At the r²SCAN level, the (201) face of Nb₄ZnSi [No. 124] shows a surface energy of 2.5 J/m2. At the r2SCAN+U with independent particles and r2SCAN+U's gap, where absorption reaches 1 per μm level, spinel nickel germanate (gap: own, wavelength: 413, thickness: 200) (remark: 0.94 eV above the gap) shows a photon energy at which absorption reaches 1 per μm of 3.76 eV. At the r2SCAN+rVV10, with independent particles level, Y₃Te₂S [No. 164] shows a film's extinction coefficient k at 193 nm of 1.94 and a film's refractive index n at 193 nm of 1.97. At the r²SCAN level, LaCoSiN [No. 129] shows a volume of 15 Å³/atom. According to AMSET without the carriers' screening of phonons (r2SCAN's bands fitted to HSE06's, with spin-orbit coupling), CaCu₂O₄ [No. 88] has a share of polar phonons in the pure crystal's scattering of electrons at 600 K of 96 %, a ratio of the best axis's peak power factor with electrons at 600 K by AMSET to the worst axis's at that doping of 1.1, a peak power factor with electrons at 600 K by AMSET along the best axis of 9.1 μW/(cm K²), a conductivity with 10¹⁹ electrons per cm³ at 600 K by AMSET of 10 S/cm and a mobility with 10¹⁹ electrons per cm³ at 600 K by AMSET of 6 cm²/(V s). At the r2SCANh level, Ga2TeSe2 [I41md] shows a formation energy of -0.7 eV/atom. At the r2SCAN+rVV10 level, CdZn3Se4 [P-43m] shows a lowest optical vibration at Γ of 54 cm⁻¹, a highest vibration at Γ, with the longitudinal shift of 241 cm⁻¹ and a mean frequency of the polar vibrations of 196 cm⁻¹. At the r²SCAN level, ordered Mg₀.₇₅Cd₀.₂₅Se [No. 31] shows a formation energy of -1.3 eV/atom. At the r²SCAN level, the (213̄2) face of SrZn₅ [No. 191] shows a work function of 3.4 eV. According to r2SCAN+rVV10, KSrCu2Te4 [I4mm] has a net magnetic moment of 0.0 μB/atom. At the r²SCAN level, the (0001) surface of rhombohedral Ca3SiO5 [R3m] (remark: may be polar) shows a surface energy of 1.3 J/m2. According to HSE, maximum microcline (KAlSi₃O₈) has a net magnetic moment of 0.0 μB/atom. According to r²SCAN, the (110) surface of LiMg3Pb2 [Pn-3m] has a work function of 3.6 eV. According to r²SCAN, Ruddlesden-Popper Ba2SnO4 [I4/mmm] has an electronic permittivity by r2SCAN of 3.99. According to HSE, NaLiMgCl₄ [No. 74] has a net magnetic moment of 0.0 μB/atom. At the r²SCAN level, the (011̄8) face of Fe₃Co₄Ge [No. 166] shows a surface energy of 2.3 J/m2.